DFT results

According to scalar-relativistic CCSD(T), an isolated pair of neutral Si and La atoms (lowest electronic state found, head-on collision, by centre-of-mass energy) (remark: not checked against measurements; less sure, as one determinant describes the pair poorly) has a closest-approach distance at 1 eV of 1.929 Å, a closest-approach distance at 3 eV of 1.835 Å, a closest-approach distance at 10 eV of 1.648 Å and a closest-approach distance at 30 eV of 1.415 Å.

At the scalar-relativistic r2SCAN level, a two-atom system of uncharged Ca and Ru in free space (lowest electronic state found, head-on collision, vs. center-of-mass energy) (remark: not checked against measurements) shows a closest-approach distance at 1000 eV of 0.577 Å and a closest-approach distance at 3000 eV of 0.3953 Å.

According to scalar-relativistic ωB97M-V, a two-atom system of uncharged N and Ru in free space (lowest electronic state found, head-on collision, vs. center-of-mass energy) (remark: not checked against measurements) has a closest-approach distance at 1000 eV of 0.4235 Å and a closest-approach distance at 3000 eV of 0.2754 Å.

At the scalar-relativistic Hartree-Fock level, a two-atom system of uncharged Ni and Kr in free space (lowest electronic state found, head-on collision, vs. center-of-mass energy) (remark: not checked against measurements) shows a closest-approach distance at 1 eV of 2.579 Å, a closest-approach distance at 3 eV of 2.076 Å, a closest-approach distance at 10 eV of 1.631 Å, a closest-approach distance at 30 eV of 1.314 Å, a closest-approach distance at 100 eV of 1.019 Å and a closest-approach distance at 300 eV of 0.802 Å.

According to scalar-relativistic PBE0, a two-atom system of uncharged C and Si in free space (lowest electronic state found, head-on collision, vs. center-of-mass energy) (remark: not checked against measurements) has a closest-approach distance at 1 eV of 1.290 Å, a closest-approach distance at 3 eV of 1.236 Å, a closest-approach distance at 10 eV of 1.114 Å, a closest-approach distance at 30 eV of 0.930 Å, a closest-approach distance at 100 eV of 0.667 Å and a closest-approach distance at 300 eV of 0.4644 Å.

At the scalar-relativistic PBE0 level, an isolated pair of neutral V and Pd atoms (lowest electronic state found, head-on collision, by centre-of-mass energy) (remark: not checked against measurements) shows a closest-approach distance at 1 eV of 1.733 Å, a closest-approach distance at 3 eV of 1.639 Å, a closest-approach distance at 10 eV of 1.461 Å, a closest-approach distance at 30 eV of 1.263 Å, a closest-approach distance at 100 eV of 1.025 Å and a closest-approach distance at 300 eV of 0.807 Å.

At the scalar-relativistic CCSD(T) level, a two-atom system of uncharged Co and Ge in free space (lowest electronic state found, head-on collision, vs. center-of-mass energy) (remark: not checked against measurements) shows a closest-approach distance at 3 eV of 1.597 Å, a closest-approach distance at 10 eV of 1.435 Å and a closest-approach distance at 30 eV of 1.230 Å.

According to scalar-relativistic LDA, a two-atom system of uncharged He and Ta in free space (lowest electronic state found, head-on collision, vs. center-of-mass energy) (remark: not checked against measurements; lacks spin-orbit coupling, which matters here) has a closest-approach distance at 1 eV of 1.567 Å, a closest-approach distance at 3 eV of 1.373 Å, a closest-approach distance at 10 eV of 1.143 Å, a closest-approach distance at 30 eV of 0.912 Å and a closest-approach distance at 100 eV of 0.662 Å.

According to scalar-relativistic Hartree-Fock, a two-atom system of uncharged Sr and Ir in free space (lowest electronic state found, head-on collision, vs. center-of-mass energy) (remark: not checked against measurements) has a closest-approach distance at 300 eV of 0.950 Å, a closest-approach distance at 1000 eV of 0.708 Å and a closest-approach distance at 3000 eV of 0.519 Å.

According to scalar-relativistic LDA, a two-atom system of uncharged Br and Kr in free space (lowest electronic state found, head-on collision, vs. center-of-mass energy) (remark: not checked against measurements) has a closest-approach distance at 1 eV of 2.257 Å, a closest-approach distance at 3 eV of 2.045 Å, a closest-approach distance at 10 eV of 1.749 Å, a closest-approach distance at 30 eV of 1.443 Å, a closest-approach distance at 100 eV of 1.130 Å and a closest-approach distance at 300 eV of 0.856 Å.

At the scalar-relativistic MP2 level, an isolated pair of neutral Ga and Zr atoms (lowest electronic state found, head-on collision, by centre-of-mass energy) (remark: not checked against measurements) shows a closest-approach distance at 1 eV of 2.009 Å, a closest-approach distance at 30 eV of 1.361 Å, a closest-approach distance at 100 eV of 1.077 Å, a closest-approach distance at 300 eV of 0.830 Å, a closest-approach distance at 1000 eV of 0.611 Å and a closest-approach distance at 3000 eV of 0.4314 Å.

According to scalar-relativistic PBE0, a two-atom system of uncharged S and Cl in free space (lowest electronic state found, head-on collision, vs. center-of-mass energy) (remark: not checked against measurements) has a closest-approach distance at 1 eV of 1.548 Å, a closest-approach distance at 3 eV of 1.487 Å, a closest-approach distance at 10 eV of 1.356 Å, a closest-approach distance at 30 eV of 1.179 Å, a closest-approach distance at 100 eV of 0.936 Å and a closest-approach distance at 300 eV of 0.666 Å.

At the scalar-relativistic LDA level, a two-atom system of uncharged Nb and Ag in free space (lowest electronic state found, head-on collision, vs. center-of-mass energy) (remark: not checked against measurements) shows a closest-approach distance at 1 eV of 1.933 Å, a closest-approach distance at 3 eV of 1.832 Å, a closest-approach distance at 10 eV of 1.640 Å, a closest-approach distance at 30 eV of 1.415 Å, a closest-approach distance at 100 eV of 1.149 Å and a closest-approach distance at 300 eV of 0.917 Å.

At the scalar-relativistic ωB97M-V level, a two-atom system of uncharged Tc and Pt in free space (lowest electronic state found, head-on collision, vs. center-of-mass energy) (remark: not checked against measurements; lacks spin-orbit coupling, which matters here) shows a closest-approach distance at 1 eV of 1.846 Å, a closest-approach distance at 3 eV of 1.773 Å, a closest-approach distance at 10 eV of 1.611 Å, a closest-approach distance at 30 eV of 1.416 Å and a closest-approach distance at 100 eV of 1.182 Å.

According to scalar-relativistic Hartree-Fock, an isolated pair of neutral Ne and Ir atoms (lowest electronic state found, head-on collision, by centre-of-mass energy) (remark: not checked against measurements; lacks spin-orbit coupling, which matters here) has a closest-approach distance at 1 eV of 2.224 Å, a closest-approach distance at 3 eV of 1.841 Å, a closest-approach distance at 10 eV of 1.497 Å, a closest-approach distance at 30 eV of 1.237 Å and a closest-approach distance at 100 eV of 0.968 Å.

According to scalar-relativistic ωB97M-V, an isolated pair of neutral Ga and Pt atoms (lowest electronic state found, head-on collision, by centre-of-mass energy) (remark: not checked against measurements; lacks spin-orbit coupling, which matters here) has a closest-approach distance at 1 eV of 1.766 Å, a closest-approach distance at 3 eV of 1.701 Å, a closest-approach distance at 10 eV of 1.564 Å, a closest-approach distance at 30 eV of 1.377 Å and a closest-approach distance at 100 eV of 1.133 Å.

According to scalar-relativistic LDA, a two-atom system of uncharged H and Pd in free space (lowest electronic state found, head-on collision, vs. center-of-mass energy) (remark: not checked against measurements) has a closest-approach distance at 1000 eV of 0.1922 Å and a closest-approach distance at 3000 eV of 0.1032 Å.

At the scalar-relativistic r2SCAN level, an isolated pair of neutral Ge and Ru atoms (lowest electronic state found, head-on collision, by centre-of-mass energy) (remark: not checked against measurements) shows a closest-approach distance at 1000 eV of 0.620 Å and a closest-approach distance at 3000 eV of 0.4482 Å.

At the scalar-relativistic r2SCAN level, a two-atom system of uncharged As and Ag in free space (lowest electronic state found, head-on collision, vs. center-of-mass energy) (remark: not checked against measurements) shows a closest-approach distance at 1 eV of 1.872 Å, a closest-approach distance at 3 eV of 1.770 Å, a closest-approach distance at 10 eV of 1.586 Å, a closest-approach distance at 30 eV of 1.368 Å, a closest-approach distance at 100 eV of 1.116 Å and a closest-approach distance at 300 eV of 0.887 Å.

At the scalar-relativistic MP2 level, a two-atom system of uncharged Cr and Bi in free space (lowest electronic state found, head-on collision, vs. center-of-mass energy) (remark: not checked against measurements; lacks spin-orbit coupling, which matters here; less sure, as one determinant describes the pair poorly) shows a closest-approach distance at 100 eV of 1.171 Å.

According to scalar-relativistic MP2, an isolated pair of neutral Fe and Ni atoms (lowest electronic state found, head-on collision, by centre-of-mass energy) (remark: not checked against measurements; less sure, as one determinant describes the pair poorly) has a closest-approach distance at 1000 eV of 0.521 Å.

According to scalar-relativistic PBE0, a two-atom system of uncharged As and Y in free space (lowest electronic state found, head-on collision, vs. center-of-mass energy) (remark: not checked against measurements) has a closest-approach distance at 1 eV of 1.909 Å, a closest-approach distance at 3 eV of 1.827 Å, a closest-approach distance at 10 eV of 1.643 Å, a closest-approach distance at 30 eV of 1.405 Å, a closest-approach distance at 100 eV of 1.113 Å and a closest-approach distance at 300 eV of 0.851 Å.

According to scalar-relativistic Hartree-Fock, a two-atom system of uncharged Cd and Sb in free space (lowest electronic state found, head-on collision, vs. center-of-mass energy) (remark: not checked against measurements) has a closest-approach distance at 1 eV of 2.447 Å, a closest-approach distance at 3 eV of 2.176 Å, a closest-approach distance at 10 eV of 1.837 Å, a closest-approach distance at 30 eV of 1.540 Å, a closest-approach distance at 100 eV of 1.245 Å and a closest-approach distance at 300 eV of 0.993 Å.

According to scalar-relativistic ωB97M-V, a two-atom system of uncharged Tl and Bi in free space (lowest electronic state found, head-on collision, vs. center-of-mass energy) (remark: not checked against measurements) has a closest-approach distance at 300 eV of 1.087 Å, a closest-approach distance at 1000 eV of 0.825 Å and a closest-approach distance at 3000 eV of 0.614 Å.